Computed values

rigid-ion Morse (force field) gives Ruddlesden-Popper Sr2TiO4 [I4/mmm] (+2% biaxial strain in the (110) plane, other dimensions held) an elastic strain energy of 9.507 meV atom⁻¹ and a mean biaxial stress (tension positive) of 5.195 GPa.
GGA-PBE gives ordered LiTa0.5Nb0.5O3 [R3, rhombohedral] (-2.4% biaxial strain in the (0001) plane) a calculated VBM–CBM gap of 3.61 eV.
LDA predicts that Al3PAs2 [Imm2] has a directionally averaged hole effective mass (harmonic mean) of 0.272 m₀, a Voigt–Reuss–Hill shear modulus of 42.85 GPa, a Hill-averaged Young's modulus of 109.0 GPa, a Poisson's ratio ν_H in the Hill approximation of 0.273 and a calculated Vickers hardness (empirical relation) of 6.470 GPa.
GGA-PBEsol gives ordered In0.5Ga0.5N [P3m1, trigonal] (-2.4% biaxial strain in the (0001) plane) a V/N of 12.9 Å3/atom.